Computed values

formula	space group	theory	result	experimental value
Pt3In2	R-3m	r2SCAN	density ρ 14.31 g/cm^3; decomposition energy (negative if stable) 11 meV atom⁻¹; E$_{coh}$ per atom 4.94 eV per atom; DOS(E$_F$) 0.29 per eV per atom	-
spinel CdEr$_2$S$_4$	-	r2SCAN	density ρ 5.51 g/cm^3; decomposition energy (negative if stable) -13 meV atom⁻¹	density = 5.47 g/cm³ (spinel, calculated from lattice parameter)
orthorhombic GaOCl	Pca2$_1$	r2SCAN+rVV10	density ρ 3.44 g/cm^3; decomposition energy (negative if stable) 2 meV atom⁻¹; E$_{coh}$ per atom 4.20 eV per atom	-
pyrochroite MnO$_2$H$_2$	P$\bar{3}$m1	r2SCAN+rVV10	density ρ 3.41 g/cm^3; decomposition energy (negative if stable) 3 meV atom⁻¹; E$_{coh}$ per atom 4.18 eV per atom	density = 3.258 g/cm³